Relaxed structures from a DFT study of these cases:
- the reaction Sr* + 2 F* → Sr vacancy + SrF2(g) at a top Sr atom (originally bonded to 7 F) on SrF2(111)
- the reaction Sr* + 2 F* + 2 PEt3(g) → Sr vacancy + SrF2(PEt3)2(g) at a top Sr atom (originally bonded to 7 F) on SrF2(111)
- the etch reaction SrF2(s) + 2 PEt3(g) → SrF2(PEt3)2(g) of bulk SrF2 (Fm-3m)
- a top Sr atom (originally bonded to 7 F) carrying 1 PEt3 on SrF2(111)

They can include metastable forms and reference structures, such as a clean host or a free molecule. Learned potentials proposed many of the starting structures, and made any amorphous part.

A molecule (C12F2H30P2Sr), relaxed in r2SCAN+rVV10:
47
C12F2H30P2Sr
Sr -1.947 -1.01 -1.341
F -1.761 -0.597 -3.484
F -3.565 -1.176 0.11
P -0.394 -1.99 1.279
C -1.741 -2.904 2.143
C -1.669 -3.005 3.662
C 1.126 -2.923 1.748
C 2.395 -2.341 1.131
C -0.204 -0.46 2.294
C -1.412 0.467 2.207
H -2.667 -2.422 1.812
H -1.749 -3.903 1.692
H -1.742 -2.023 4.132
H -2.5 -3.604 4.038
H -0.745 -3.474 4.004
H 1.213 -2.955 2.838
H 0.981 -3.953 1.409
H 3.268 -2.938 1.399
H 2.579 -1.323 1.479
H 2.33 -2.313 0.042
H -0.002 -0.746 3.331
H 0.692 0.052 1.93
H -2.342 -0.046 2.454
H -1.295 1.317 2.882
H -1.531 0.864 1.196
P 0.083 1.404 -1.503
C 0.601 2.793 -0.405
C 1.627 3.772 -0.965
C 1.687 0.602 -1.944
C 1.472 -0.754 -2.616
C -0.372 2.216 -3.087
C -1.612 3.093 -2.959
H -0.314 3.318 -0.116
H 0.973 2.327 0.513
H 1.251 4.278 -1.854
H 1.871 4.539 -0.228
H 2.556 3.268 -1.236
H 2.261 1.267 -2.596
H 2.261 0.483 -1.019
H 2.415 -1.165 -2.981
H 0.772 -0.688 -3.45
H 1.063 -1.475 -1.9
H 0.479 2.786 -3.473
H -0.58 1.389 -3.771
H -1.458 3.926 -2.269
H -1.888 3.512 -3.927
H -2.465 2.513 -2.601

A molecule (C12F2H30P2Sr), relaxed in r2SCAN+rVV10:
47
C12F2H30P2Sr
Sr 0.954 -0.196 -1.586
F 1.348 1.299 -3.113
F 0.624 -2.337 -1.805
P -2.034 0.904 -1.422
C -2.21 2.631 -2.047
C -1.494 2.873 -3.375
C -2.765 -0.103 -2.788
C -1.711 -0.679 -3.735
C -3.381 0.83 -0.165
C -3.161 1.769 1.016
H -3.28 2.858 -2.128
H -1.8 3.29 -1.277
H -1.973 2.319 -4.184
H -1.537 3.932 -3.636
H -0.446 2.565 -3.334
H -3.323 -0.916 -2.314
H -3.495 0.513 -3.323
H -1.038 0.093 -4.115
H -1.11 -1.443 -3.232
H -2.183 -1.158 -4.594
H -4.332 1.052 -0.662
H -3.434 -0.207 0.178
H -3.172 2.813 0.703
H -2.201 1.577 1.5
H -3.943 1.642 1.766
P 2.245 -0.702 1.336
C 1.374 -2.218 1.919
C 1.687 -3.444 1.063
C 4.028 -1.118 1.565
C 4.441 -1.682 2.92
C 1.919 0.481 2.712
C 0.506 1.054 2.648
H 0.303 -2 1.871
H 1.614 -2.388 2.974
H 1.121 -4.306 1.42
H 1.419 -3.271 0.017
H 2.746 -3.705 1.117
H 4.286 -1.816 0.765
H 4.578 -0.198 1.346
H 4.22 -0.989 3.732
H 5.514 -1.878 2.939
H 3.933 -2.623 3.133
H 2.088 -0.012 3.674
H 2.656 1.285 2.627
H 0.337 1.58 1.705
H -0.248 0.268 2.728
H 0.33 1.762 3.46
